First-principles data

Task: estimate the r2SCAN+rVV10 result for amorphous Hf₀.₆₂La₀.₃₈OxNy (N/(N+O) = 0.47) (remark: a learned potential made the glass).
Answer: mean Born charge (Hf) 4.46 e, mean Born charge (La) 4.23 e, mean Born charge (N) -3.28 e and mean Born charge (O) -2.73 e

Q: What does r2SCAN+rVV10 give for amorphous Hf₀.₇₅Ti₀.₂₅O₂ (remark: a learned potential made the glass)?
A: The mean Born charge (Hf) is 5.12 e, the mean Born charge (O) is -2.53 e and the mean Born charge (Ti) is 4.85 e.

Q: What does r2SCAN+rVV10 give for amorphous As₃₉Ge₂₄Se₃₇ (remark: a learned potential made the glass)?
A: The mean Born charge (As) is 0.21 e, the mean Born charge (Ge) is 1.99 e and the mean Born charge (Se) is -1.52 e.

Task: estimate the r2SCAN+rVV10 result for amorphous Zr57Ta27Al16 oxide (remark: a learned potential made the glass).
Answer: mean Born charge (Al) 3.14 e, mean Born charge (O) -2.48 e, mean Born charge (Ta) 5.97 e and mean Born charge (Zr) 5.22 e

Task: estimate the r2SCAN+rVV10 result for amorphous Zr53Hf47 oxide (remark: a learned potential made the glass).
Answer: mean Born charge (Hf) 5.04 e, mean Born charge (O) -2.54 e and mean Born charge (Zr) 5.13 e

Q: What does r2SCAN+rVV10 give for amorphous In₀.₇₁Zn₀.₂₉O₁.₃₅₅ (remark: a learned potential made the glass)?
A: The mean Born charge (In) is 3.24 e, the mean Born charge (O) is -2.15 e and the mean Born charge (Zn) is 2.14 e.

Task: estimate the r2SCAN+rVV10 result for amorphous Al₂O₃-doped ZrO₂ (19.8 mol% Al₂O₃) (remark: a learned potential made the glass).
Answer: mean Born charge (Al) 2.99 e, mean Born charge (O) -2.36 e and mean Born charge (Zr) 5.01 e

Task: estimate the r2SCAN+rVV10 result for amorphous Ge₂₈S₅₂Se₂₀ (remark: a learned potential made the glass).
Answer: mean Born charge (Ge) 2.46 e, mean Born charge (S) -1.09 e and mean Born charge (Se) -0.61 e

Task: estimate the r2SCAN+rVV10 result for amorphous Si₀.₅₃B₀.₂₂Ca₀.₁₈Y₀.₀₇OxNy (N/(N+O) = 0.3) (remark: a learned potential made the glass).
Answer: mean Born charge (B) 2.05 e, mean Born charge (Ca) 2.42 e, mean Born charge (N) -2.16 e, mean Born charge (O) -1.85 e, mean Born charge (Si) 3.21 e and mean Born charge (Y) 3.57 e

Task: estimate the r2SCAN+rVV10 result for amorphous Al₂O₃-TiO₂ (47.3 mol% TiO₂, balance Al₂O₃) (remark: a learned potential made the glass).
Answer: mean Born charge (Al) 2.99 e, mean Born charge (O) -2.08 e and mean Born charge (Ti) 4.41 e

Q: What does r2SCAN+rVV10 give for amorphous Si₀.₂Te₀.₈ (remark: a learned potential made the glass)?
A: The mean Born charge (Si) is 1.92 e and the mean Born charge (Te) is -0.48 e.

Q: What does r2SCAN+rVV10 give for amorphous Si68B27Zr5 oxynitride with 59% N (remark: a learned potential made the glass)?
A: The mean Born charge (B) is 2.12 e, the mean Born charge (N) is -2.24 e, the mean Born charge (O) is -1.92 e, the mean Born charge (Si) is 3.31 e and the mean Born charge (Zr) is 4.49 e.

Q: What does r2SCAN+rVV10 give for amorphous HfO₂-TiO₂-Ta₂O₅ (26 mol% TiO₂ and 4.2 mol% Ta₂O₅, balance HfO₂) (remark: a learned potential made the glass)?
A: The mean Born charge (Hf) is 5.17 e, the mean Born charge (O) is -2.52 e, the mean Born charge (Ta) is 5.69 e and the mean Born charge (Ti) is 4.87 e.

Task: estimate the r2SCAN+rVV10 result for amorphous Ta₂O₅-TiO₂-HfO₂ (40.3 mol% TiO₂ and 15.8 mol% HfO₂, balance Ta₂O₅) (remark: a learned potential made the glass).
Answer: mean Born charge (Hf) 5.45 e, mean Born charge (O) -2.51 e, mean Born charge (Ta) 6.19 e and mean Born charge (Ti) 5.07 e

Task: estimate the r2SCAN+rVV10 result for amorphous SiO₂-CaO-ZrO₂-B₂O₃ (20.8 mol% CaO, 17.7 mol% ZrO₂ and 4.2 mol% B₂O₃, balance SiO₂) (remark: a learned potential made the glass).
Answer: mean Born charge (B) 2.22 e, mean Born charge (Ca) 2.40 e, mean Born charge (O) -1.83 e, mean Born charge (Si) 3.27 e and mean Born charge (Zr) 4.53 e

Q: What does r2SCAN+rVV10 give for amorphous Nb₂O₅-TiO₂-Ta₂O₅ (26.5 mol% Nb₂O₅ and 20.6 mol% Ta₂O₅, balance TiO₂) (remark: a learned potential made the glass)?
A: The mean Born charge (Nb) is 6.29 e, the mean Born charge (O) is -2.56 e, the mean Born charge (Ta) is 6.31 e and the mean Born charge (Ti) is 5.27 e.